Calculated properties

r²SCAN+SOC gives Sr2CaLaTe4 [P2/m] a computed band gap of 0.0 eV.
HSE06 predicts that monoclinic TiCu$_3$O$_4$ (010) [Cm, no. 8] (4.4 Å thick film) has a computed band gap of 0.0 eV. When bulk TiCu3O4 (phase not stated) is measured, the optical gap is 2.15 eV ((Ahν)^1/2 plot, UV-Vis DRS Tauc plot).
MS-B86bl predicts that rhombohedral Fe$_3$SnGe (10$\bar{1}$1) [R$\bar{3}$m, no. 166] (17.0 Å thick film) has a computed band gap of 0.0 eV.
r²SCAN+D3(BJ)-ATM gives the (010) surface of ScBi2S4Cl [C2/m] (5.9 Å film) a computed band gap of 1.1 eV.